We ran PBEsol ΔSCF on r2SCAN+rVV10 geometries on a Hf atom (in C8H25HfN4; bonded to 4 N, and to O and N of the surface) of reacted Hf(NMe2)4 (turned into C8H25HfN4 (with H from the slab, on N and O)) on aminated monoclinic HfO2(001) with 3.8 × 10¹⁴ cm⁻² bridging NH2 and 3.8 × 10¹⁴ cm⁻² bridging OH (coverage = 0.95/nm2) (remark: its lab check passed, but had no case like this; the surface is metastable, as it has a lower form; its calibration, in a metal, may not carry over; other products may be lower; less sure for a transition metal in a compound) and found that its BE(Hf 4f7/2) relative to E_vac of the surface prior to adsorption (single-line experimental calibration) is 19.65 eV.